Hf2GeN4 [Imma] by DFT (r2SCAN) => density 9.47 g/cm3, cohesive energy per atom 6.36 eV atom⁻¹
MnMo2Hf [C2] by DFT (r2SCAN) => density 10.38 g/cm3, E_compound − E_competing phases 56 meV/atom, cohesive energy per atom 5.29 eV atom⁻¹, electronic density of states at the Fermi level N(EF) 0.56 per eV per atom
HfCr2GeSe6 [Fdd2] by DFT (r2SCAN) => density 6.03 g/cm3, E_compound − E_competing phases 64 meV/atom, cohesive energy per atom 4.11 eV atom⁻¹
Ti2BaO4 [Pmmn] by r2SCAN+U => density 4.86 g/cm3, E_compound − E_competing phases 26 meV/atom
NaLiHgO2 [Cccm] by DFT (r2SCAN) => density 5.10 g/cm3, E_compound − E_competing phases 41 meV/atom, cohesive energy per atom 3.06 eV atom⁻¹
Bi2UO6 [P-3m1] by DFT (r2SCAN) => density 9.99 g/cm3, E_compound − E_competing phases 22 meV/atom, cohesive energy per atom 5.21 eV atom⁻¹
MoFeBi2O7 [Cc] by r2SCAN+rVV10 => density 7.80 g/cm3, E_compound − E_competing phases 74 meV/atom, cohesive energy per atom 4.93 eV atom⁻¹
Ir2Au2Te5 [C2/m] by r2SCAN+rVV10 => density 10.72 g/cm3, E_compound − E_competing phases 93 meV/atom, cohesive energy per atom 4.08 eV atom⁻¹, electronic density of states at the Fermi level N(EF) 0.33 per eV per atom
ordered Sn0.75Ge0.25Te [R3m] by r2SCAN+rVV10 => density 6.36 g/cm3, E_compound − E_competing phases 16 meV/atom, cohesive energy per atom 3.27 eV atom⁻¹
Fe2CuTlSe2S2 [C2/m] by DFT (r2SCAN) => density 5.55 g/cm3, E_compound − E_competing phases 72 meV/atom, cohesive energy per atom 3.73 eV atom⁻¹
Ag3ScSb2 [P-3m1] by r2SCAN+rVV10 => density 7.99 g/cm3, E_compound − E_competing phases 113 meV/atom, cohesive energy per atom 3.48 eV atom⁻¹, electronic density of states at the Fermi level N(EF) 0.08 per eV per atom
Re2SrO7 [C2/c], NM calculation by DFT (r2SCAN) => density 8.00 g/cm3, cohesive energy per atom 5.70 eV atom⁻¹